Calculated properties

Tl3LaO6 in P21/m, (100) surface by r²SCAN -> E_surf 0.80 J/m^2
Ca3SbN in Pm-3m by r²SCAN -> formation energy per atom -1.30 eV/atom
BiMg2O4 in P222_1 by r²SCAN -> average volume per atom 12.7 Å3/atom
Ruddlesden-Popper strontium orthotitanate in I4/mmm by r²SCAN -> self-trapping energy for holes 0.52 eV, hole polaron level above the VBM 1.59 eV
Ca2ZnGa3 in Cm, interstitial oxygen atom (O_i) by r²SCAN -> O binding energy (one added atom) 3.33 eV, relaxation volume of one O interstitial 9.7 Å3, ΔM_tot of the cell on adding one O atom 0.00 μ_B
Rb2Bi4Se7 in P2_1/m by r2SCAN+rVV10 -> average volume per atom 31.8 Å3/atom
holmium tantalate (010) surface in P2/c by band alignment in G0W0 (on r2SCAN's bands) (remark: 4f levels left out) -> ionisation energy of the most stable surface (G₀W₀) 9.16 eV, G0W0 electron affinity of the most stable surface 2.86 eV
Ca6Ag2Hg (100) surface in Immm by r²SCAN -> electron work function 2.78 eV
YCu4Si2 (010) surface in Cmmm by r²SCAN (remark: on (010), next to Si and Y) -> energy barrier for H2 dissociation from the molecularly adsorbed state (r²SCAN) 0.20 eV, DFT-r2SCAN transition-state energy for bond cleavage in H2 0.00 eV, r2SCAN dissociative adsorption energy of H2 (adjacent fragments) -0.39 eV
Mg2ZnAs2 in P3m1 by r2SCAN+rVV10 -> electron DOS mass 0.83 mₑ, density of states effective mass of holes mdh 0.70 mₑ, closest approach in energy of the next band to the lowest conduction band in the vicinity of the CBM 1.06 eV, electron effective mass in the lightest direction 0.22 mₑ, electron effective mass in the heaviest direction 0.23 mₑ, energy of the lowest opposite-spin conduction state above the conduction band minimum 0.00 eV
Rb2K2OI2 in I4/mmm by r2SCAN+rVV10 -> shear elastic modulus 7 GPa, elastic modulus (E) 19 GPa
Ni5Ge3 in C2/c, interstitial beryllium atom (Be_i) by r²SCAN -> ΔM_tot of the cell on adding one Be atom 0.00 μ_B
Sc5SiTe5 (010) surface in C2/m by r²SCAN (remark: on (010), N next to Sc, H to Sc and Si) -> energy barrier for NH3 dissociation from the molecularly adsorbed state (r²SCAN) 1.24 eV, r2SCAN activation energy for NH3 dissociation from the gas phase 0.09 eV, r2SCAN dissociative adsorption energy of NH3 (adjacent fragments) -0.41 eV, DFT-r2SCAN transition-state energy for bond cleavage in NH3 0.094 eV
BaMg6O(AsO4)4 in R-3m by r²SCAN -> average volume per atom 11.9 Å3/atom
Hf2GeN in P6_3/mmc by PBEsol -> average volume per atom 14.9 Å3/atom
Cu2CdSiTe2S2 in C2 by r2SCAN+rVV10 -> calculated density 5.32 g/cm³, formation energy with respect to competing phases 52 meV atom⁻¹, cohesive energy 3.58 eV/atom
Dy4Cu3Sb8 in I-42m by r²SCAN -> average volume per atom 23.8 Å3/atom
Sr2FeAl3O8 in P2_1 by r2SCAN+U -> ΔG(*OH) 0.88 eV
Ba4Nb2O9 in P6_3/m by the study of doping limits (r2SCAN, against HSE06's band edges) -> n-type dopability limit below the conduction-band minimum (CBM) 0.65 eV
HgIn2S4 in Fd-3m by r2SCAN+rVV10 -> calculated density 5.74 g/cm³, formation energy with respect to competing phases -32 meV atom⁻¹, cohesive energy 3.26 eV/atom; vs measured: density 5.815 g/cm³ (spinel, X-ray density)
Sb4Te2Se in R-3m by r²SCAN -> formation energy per atom -0.13 eV/atom
tetragonal strontium tungstate by r2SCAN+U -> average volume per atom 14.7 Å3/atom
TiPd2 in I4/mmm by r²SCAN -> calculated density 9.47 g/cm³, formation energy with respect to competing phases -6 meV atom⁻¹, cohesive energy 4.93 eV/atom, density of states at the Fermi energy 0.65 per eV per atom
Ge2As2Se5 in P-3m1 by r²SCAN -> formation energy per atom -0.10 eV/atom
Sc16O15 in R-3m by r²SCAN -> shear elastic modulus 99 GPa, elastic modulus (E) 251 GPa
manganese fluorosilicate in R-3 by r²SCAN -> calculated density 3.43 g/cm³, formation energy with respect to competing phases -51 meV atom⁻¹, cohesive energy 4.89 eV/atom
Mg2Cr3O8 in P6_3mc by r2SCAN+U -> magnetization M 0.46 μ_B/atom
half-Heusler TiRhSn (211) surface by PBEsol -> E_surf 1.44 J/m^2
cubic barium zirconate (110) surface by r²SCAN -> E_surf 1.35 J/m^2
La2Ni2Au in Cmmm by r²SCAN -> formation energy per atom -0.52 eV/atom
Hf2Ge in P-62m by r²SCAN -> average volume per atom 19.4 Å3/atom
thallium antimony telluride in R-3m by r²SCAN -> lowest antisite pair formation energy 0.89 eV